Calculated properties

a-InGaZnO (In:Ga:Zn = 4:1:1), O atom (bonded to 2 In, 1 Ga and 1 Zn; 3.04 Å from the defect) at an O vacancy with one H 3.6 Å away (charge -1; as H on metal; the missing O was bonded to 2 In, 1 Ga and 1 Zn; the metals nearest to the vacant site are Zn at 1.8 Å, In at 1.8 Å, Zn at 2.5 Å, In at 2.7 Å and In at 3.5 Å) by r²SCAN (remark: such values missed their lab check; a learned potential made the glass; it may ionize in a larger cell; metals trap two of the electrons, and in HSE06 such forms are almost never as stable as charge +1) → ¹⁷O quadrupole coupling constant (C_Q) 2.21 MHz, asymmetry parameter of the nuclear quadrupole interaction 0.77
F-terminated α-Al2O3(0001) (10.2 F/nm²), reaction Al(Me2amd)2* + F* + H(Me2amd)(g) → Al(Me2amd)3* + HF(g) (Me2amd = N,N'-dimethylacetamidinate) at a top Al atom (originally bonded to 3 F and 3 O), in a rebuilt form of the surface, 1.37 nm² cell by RPBE//r2SCAN+rVV10 (remark: not checked against measurements; a state may be metastable; the surface has many rebuilt forms, and lower ones may exist) → reaction energy of the ligand's uptake 2.59 eV
a-SiO2 (4.1 OH/nm²), band of the Si-O stretch of OH bonded to Si (mixed with the bend of OH bonded to Si; motion of the slab's own bonds; the higher in wavenumber of 2 such; one mode per cell) at the reacting site before the step O-H* + SiMe2(NMe2)2 → O-SiMe(NMe2)2* + CH4, 1.5 nm² cell by rev-vdW-DF2 (remark: such values missed their lab check in r2SCAN+rVV10; one small patch, and a learned potential made the glass) → harmonic frequency 1039 cm-1
SnF4(001) surface, reaction SnH2* + 2 F* → Sn vacancy + SnH2F2(g) at a top Sn atom (originally bonded to 6 F), 1.65 nm² cell by rev-vdW-DF2//r2SCAN+rVV10 (remark: not checked against measurements; a state may be metastable) → energy change on desorption of the etch product 3.28 eV